First-principles data

Cd on In's site next to S on P's site in zinc-blende InP in F-43m (charge 0, atom: Cd with 3 P at 2.52 Å and 1 S at 2.70 Å, part of the defect) was studied in PBEsol ΔSCF on r²SCAN geometries (remark: such values missed their lab check, which had only other elements; one k-point can split like atoms by about 0.3 eV), where its Cd 3d core-level shift with respect to Cd_In in the -1 charge state equals 0.47 eV. Within HSE06 ΔSCF on r²SCAN geometries, the complex formed by a tellurium-site vacancy and a substitutional indium impurity at the cadmium site in zinc-blende cadmium telluride in F-43m, cubic (charge +1, atom: Cd with 3 Te at 2.76 to 2.77 Å, 3.5 Å from the defect) (remark: such values missed their lab check, which had only other elements) is found to have a Cd 3d BE shift vs. pristine crystal of 0.73 eV.